First-principles data

According to DFT (PBE), orthorhombic MgBeF$_{4}$ [Cmcm] has a density of 2.70 g/cm³, an energy above competing phases of 37 meV/atom and a cohesive energy of 4.99 eV/atom.

According to DFT (PBE), monoclinic CsRaLuCl$_{6}$ [Pc] has a theoretical least direct gap of 5.34 eV.

According to r2SCAN+U, Cs4Co2Al2O9 [P-3] has a volume of 21 Å³/atom.

At the r2SCAN meta-GGA level, tetragonal PtCu$_{3}$Zn$_{4}$ [I4/mmm] shows a density of 10.38 g/cm³, an energy above competing phases of 12 meV/atom, a cohesive energy of 3.15 eV/atom and a states at Fermi level of 0.24 per eV per atom.